[PBEsol] strontium aluminum niobate (Sr₂AlNbO₆) (Fm3̄m, #225), substitutional gallium impurity at the niobium site, 1 out of 4 (remark: doubtful: the moment doesn't fit the electron count, so bands are partly filled on this k-mesh): total spin moment per cell = 1.257 μ_B, maximum local spin moment = 0.102 μ_B
[PET-OMat-S (machine-learned potential)] BaRh₂Zn₂ (I4/mmm, #139), (100) surface plane, 11.2 Å thick film: specific surface energy = 0.93 J m⁻²
[HSE12s] monoclinic O₆SbScSr₂, (010) surface plane, 5.7 Å thick film: electron affinity χ = 1.91 eV
[PET-OMat-S (machine-learned potential)] CdCu₂S₂Se₂Sn (Fmm2, #42), substitutional tellurium impurity at the selenium site, 1 out of 8: substitution energy E_sub = 0.47 eV
[r2SCAN] C₄CuSc₈ (P1̄, #2), substitutional hafnium impurity at the scandium site (site 1 of 2), 1 out of 16: lattice constant a = 3.376 Å, lattice constant b = 8.219 Å, length of lattice vector c = 8.255 Å, average distance from the dopant site to its 3 nearest neighbors = 2.217 Å, volume change per atom = -0.299 %
[HSE06] CoPd3Ni4 (I4/mmm), (100) surface, 7.4 Å film: calculated electronic band gap = 0.00 eV
[HSE06] Si (C2/m): calculated lowest direct band-gap energy E_dir = 1.184 eV; vs measured: Si (phase not stated): smallest direct gap 3.4 eV (4.2 K, at the Γ point)
[mBEEF] α-tellurium dioxide, (100) surface plane, 7.3 Å thick film: electron affinity χ = 2.86 eV
[r²SCAN+D3(BJ)-ATM] Br₆CdK₄ (R3̄c, #167), neutral missing cadmium atom, 44-site supercell: total spin moment per cell = 2 μ_B, maximum local spin moment = 0.204 μ_B
[r2SCAN] Y4AuCu2Zn (R-3m): average volume per atom = 21.9 Å^3/atom
[PBEsol+DMFT] Fe₄LaO₁₂Sr₃ (Im3̄m, #229): maximum PM-phase persistent d-shell moment = 3.905 μ_B, maximum equal-time d-shell moment = 4.043 μ_B
[r²SCAN+rVV10] CGe₇ (Pmm2, #25), substitutional phosphorus impurity at the germanium site (site 2 of 5), dopant: P, 14.3%: mean density of states in a window of roughly ±0.4 eV centred on EF = 0.191 states/eV per atom
[MACE-MPA-0 (machine-learned potential)] BaBiIrO₆Sr (P1, #1): bulk modulus K = 117 GPa
[r2SCAN] Mg₄SeTe₇Zn₄ (Pmm2, #25): average volume per atom = 30.3 Å^3/atom
[MS0] Ag₄CuIn (P3m1, #156), neutral missing indium atom, 24-atom supercell, elemental reference states (remark: doubtful: it includes the strain energy of another functional's geometry): E_form = -0.28 eV
[PBEsol] CdClO₂Sb (P2₁/m, #11), (010) surface plane, 6.0 Å thick film: electron affinity χ = 3.29 eV
[PET-OMat-S (machine-learned potential)] rock-salt zirconium nitride, substitutional silver impurity at the zirconium site, 1 out of 27: substitution energy E_sub = 4.81 eV
[r2SCAN] Pd₂RhV₂ (I4/mmm, #139): lattice constant a = 2.706 Å, length of lattice vector c = 18.95 Å, mass density = 9.995 g/cm3, ⟨dNN⟩ = 2.649 Å, shortest interatomic contact = 2.631 Å
[PBEsol] brannerite O₆Ti₂U, substitutional scandium impurity at the titanium site, 1 out of 8: substitution energy E_sub = -1.34 eV
[HSE06] Ge₂SSnTe₂ (Pm, #6), neutral tin on the sulfur site (next to 4 Ge and 2 Sn), 24-atom supercell, elemental reference states (remark: doubtful: it includes the strain energy of another functional's geometry): E_form = 1.85 eV
[r²SCAN+rVV10] As₂Ge₂Te₅ (P3̄m1, #164), substitutional palladium impurity at the germanium site, dopant: Pd, 12.5%: lattice constant a = 4.079 Å, length of lattice vector c = 16.64 Å, average distance from the dopant site to its 6 nearest neighbors = 2.821 Å, volume change per atom = -2.926 %
[HSE06] Cd₃Hg₂STe₄ (R3m, #160), (112̄0) surface plane, 4.5 Å thick film: ⟨dNN⟩ = 2.672 Å, extent of the slab's atomic coordinates along the surface normal = 2.956 Å, shortest interatomic contact = 2.465 Å
[HSE06] Si5Ge2Sn3 (Imm2), S substituting for Ge (next to 4 Sn), 1 in 6: calculated max. energy gap near EF = 0.828 eV, calculated ε(lowest unoccupied) − ε(highest occupied) = 0.828 eV
[HSE06] Ni₂Pd₂Zn₃ (R3̄m, #166), (101̄1) surface plane, 3.5 Å thick film: work function = 4.14 eV
[HSE06] Li₂Se₂Sr (P3̄m1, #164), neutral missing strontium atom, 30-site supercell (remark: doubtful): total spin moment per cell = 0.500 μ_B, maximum local spin moment = 0.057 μ_B
[mBEEF] CaTcF6 (Fm-3m), neutral Ca vacancy, 32-atom cell, from the pure elements (remark: doubtful: it includes the strain energy of another functional's geometry): E_form = 7.61 eV
[r2SCAN] B₂VW (Amm2, #38): mean density of states in a window of roughly ±0.4 eV centred on EF = 0.406 states/eV per atom
[HSE06] Mg2Ru2P (P4/mbm), (100) surface, 9.0 Å film: mean density of states in a window of roughly ±0.2 eV centred on EF = 0.185 states/eV per atom
[r2SCAN] AlLi₂Pt (F4̄3m, #216), (110) surface plane, 12.7 Å thick film: mean density of states in a window of roughly ±0.2 eV centred on EF = 0.360 states/eV per atom
[r²SCAN+rVV10] pyrite-type N₂Si, substitutional chromium impurity at the silicon site, 1 out of 16: total spin moment per cell = 2 μ_B, maximum local spin moment = 1.925 μ_B
[r2SCAN] Pt₄Si₄Zr₃ (Immm, #71): θD from elastic constants = 393.8 K
[PET-MAD-S 1.6 (machine-learned potential)] NbPd9Ag2 (P4/mmm), Pt substituting for Pd (site 1 of 4), 1 in 18: substitution energy E_sub = -0.36 eV